Ga3 In1 Sb4 (P4̄3m, no. 215), electrons; r²SCAN + SOC (remark: The undoped crystal's own electrons and holes change the coefficient by 10 μV/K or more up to 10¹⁸ per cm³ at 600 K and up to 10¹⁹ at 900 K, and the second set's often at heavier doping and lower temperature too. Those values hang on the gap, and on giving electrons and holes the same relaxation time. r2SCAN can close a real gap); Seebeck coefficient S at T = 600 K and doping concentration 1e+18 cm⁻³ -108 uV/K; Seebeck coefficient S at T = 600 K and doping concentration 1e+19 cm⁻³ -166 uV/K; Seebeck coefficient S at T = 600 K and doping concentration 1e+20 cm⁻³ -128 uV/K
In4 S8 Sn1 (R3m, no. 160), holes; r²SCAN + SOC (remark: The undoped crystal's own electrons and holes change the coefficient by 10 μV/K or more up to 10¹⁸ per cm³ at 600 K and up to 10¹⁹ at 900 K, and the second set's often at heavier doping and lower temperature too. Those values, of which some even have their sign reversed, hang on the gap, and on giving electrons and holes the same relaxation time. r2SCAN usually makes a gap too narrow. HSE06 gives these bands a gap of 1.26 eV); Seebeck coefficient S at T = 600 K and doping concentration 1e+18 cm⁻³ 704 uV/K; Seebeck coefficient S at T = 600 K and doping concentration 1e+19 cm⁻³ 597 uV/K; Seebeck coefficient S at T = 600 K and doping concentration 1e+20 cm⁻³ 400 uV/K; Seebeck coefficient S at T = 600 K and doping concentration 1e+21 cm⁻³ 203 uV/K
Ba1 O9 S3 (P2₁, no. 4), holes; r²SCAN + SOC (remark: The holes are so heavy that they may hop rather than move in bands, which the calculation assumes); Seebeck coefficient S at T = 600 K and doping concentration 1e+18 cm⁻³ 798 uV/K; Seebeck coefficient S at T = 600 K and doping concentration 1e+19 cm⁻³ 599 uV/K; Seebeck coefficient S at T = 600 K and doping concentration 1e+20 cm⁻³ 400 uV/K; Seebeck coefficient S at T = 600 K and doping concentration 1e+21 cm⁻³ 194 uV/K
WN2 (Fd-3m), electrons; HSE06 + SOC; Seebeck coefficient S at T = 600 K and doping concentration 1e+18 cm⁻³ -459 uV/K; Seebeck coefficient S at T = 600 K and doping concentration 1e+19 cm⁻³ -266 uV/K; Seebeck coefficient S at T = 600 K and doping concentration 1e+20 cm⁻³ -105 uV/K
Cl2 F1 Tb1 (C2/c, no. 15), holes; r²SCAN + SOC; Seebeck coefficient S at T = 600 K and doping concentration 1e+18 cm⁻³ 781 uV/K; Seebeck coefficient S at T = 600 K and doping concentration 1e+19 cm⁻³ 582 uV/K; Seebeck coefficient S at T = 600 K and doping concentration 1e+20 cm⁻³ 385 uV/K; Seebeck coefficient S at T = 600 K and doping concentration 1e+21 cm⁻³ 191 uV/K
Y₂ZnSe₄ spinel, holes; HSE06 + SOC; Seebeck coefficient S at T = 600 K and doping concentration 1e+18 cm⁻³ 586 uV/K; Seebeck coefficient S at T = 600 K and doping concentration 1e+19 cm⁻³ 389 uV/K; Seebeck coefficient S at T = 600 K and doping concentration 1e+20 cm⁻³ 201 uV/K; Seebeck coefficient S at T = 600 K and doping concentration 1e+21 cm⁻³ 68 uV/K
Cr1 F2 O2 (P2₁/c, no. 14), holes; HSE06 + SOC (remark: The holes are so heavy that they may hop rather than move in bands, which the calculation assumes); Seebeck coefficient S at T = 600 K and doping concentration 1e+18 cm⁻³ 860 uV/K; Seebeck coefficient S at T = 600 K and doping concentration 1e+19 cm⁻³ 661 uV/K; Seebeck coefficient S at T = 600 K and doping concentration 1e+20 cm⁻³ 463 uV/K; Seebeck coefficient S at T = 600 K and doping concentration 1e+21 cm⁻³ 263 uV/K
F1 H3 K1 O4 P1 (P2₁/c, no. 14), electrons; r²SCAN + SOC; Seebeck coefficient S at T = 600 K and doping concentration 1e+18 cm⁻³ -501 uV/K; Seebeck coefficient S at T = 600 K and doping concentration 1e+19 cm⁻³ -305 uV/K; Seebeck coefficient S at T = 600 K and doping concentration 1e+20 cm⁻³ -132 uV/K
B2 K3 O6 Y1 (Pnnm, no. 58), electrons; HSE06 + SOC; Seebeck coefficient S at T = 600 K and doping concentration 1e+18 cm⁻³ -510 uV/K; Seebeck coefficient S at T = 600 K and doping concentration 1e+19 cm⁻³ -314 uV/K; Seebeck coefficient S at T = 600 K and doping concentration 1e+20 cm⁻³ -136 uV/K
La1 O6 Y3 (C2, no. 5), electrons; r²SCAN + SOC; Seebeck coefficient S at T = 600 K and doping concentration 1e+18 cm⁻³ -523 uV/K; Seebeck coefficient S at T = 600 K and doping concentration 1e+19 cm⁻³ -327 uV/K; Seebeck coefficient S at T = 600 K and doping concentration 1e+20 cm⁻³ -147 uV/K; Seebeck coefficient S at T = 600 K and doping concentration 1e+21 cm⁻³ -14 uV/K
Cd1 Cu2 Ge1 S3 Se1 (Cm, no. 8), electrons; r²SCAN + SOC (remark: The undoped crystal's own electrons and holes change the coefficient by 10 μV/K or more up to 10¹⁸ per cm³ at 900 K, and the second set's often at heavier doping and lower temperature too. Those values hang on the gap, and on giving electrons and holes the same relaxation time. r2SCAN usually makes a gap too narrow. HSE06 gives these bands a gap of 1.40 eV); Seebeck coefficient S at T = 600 K and doping concentration 1e+18 cm⁻³ -325 uV/K; Seebeck coefficient S at T = 600 K and doping concentration 1e+19 cm⁻³ -153 uV/K; Seebeck coefficient S at T = 600 K and doping concentration 1e+20 cm⁻³ -68 uV/K
HgCd2Te3 (Cc), electrons; HSE06 + SOC; Seebeck coefficient S at T = 600 K and doping concentration 1e+18 cm⁻³ -246 uV/K; Seebeck coefficient S at T = 600 K and doping concentration 1e+19 cm⁻³ -97 uV/K
Bi2 Pd3 S2 (C2/m, no. 12), holes; HSE06 + SOC; Seebeck coefficient S at T = 600 K and doping concentration 1e+18 cm⁻³ -9 uV/K; Seebeck coefficient S at T = 600 K and doping concentration 1e+19 cm⁻³ -9 uV/K; Seebeck coefficient S at T = 600 K and doping concentration 1e+20 cm⁻³ -9 uV/K; Seebeck coefficient S at T = 600 K and doping concentration 1e+21 cm⁻³ -13 uV/K
hambergite (Be₂(BO₃)(OH)), electrons; r²SCAN + SOC; Seebeck coefficient S at T = 600 K and doping concentration 1e+18 cm⁻³ -505 uV/K; Seebeck coefficient S at T = 600 K and doping concentration 1e+19 cm⁻³ -308 uV/K; Seebeck coefficient S at T = 600 K and doping concentration 1e+20 cm⁻³ -134 uV/K
Al2 Ga1 P3 (Cc, no. 9), electrons; r²SCAN + SOC; Seebeck coefficient S at T = 600 K and doping concentration 1e+18 cm⁻³ -572 uV/K; Seebeck coefficient S at T = 600 K and doping concentration 1e+19 cm⁻³ -375 uV/K; Seebeck coefficient S at T = 600 K and doping concentration 1e+20 cm⁻³ -189 uV/K; Seebeck coefficient S at T = 600 K and doping concentration 1e+21 cm⁻³ -65 uV/K
Ba1 F6 Pb1 (R3̄, no. 148), holes; HSE06 + SOC; Seebeck coefficient S at T = 600 K and doping concentration 1e+18 cm⁻³ 868 uV/K; Seebeck coefficient S at T = 600 K and doping concentration 1e+19 cm⁻³ 669 uV/K; Seebeck coefficient S at T = 600 K and doping concentration 1e+20 cm⁻³ 471 uV/K; Seebeck coefficient S at T = 600 K and doping concentration 1e+21 cm⁻³ 274 uV/K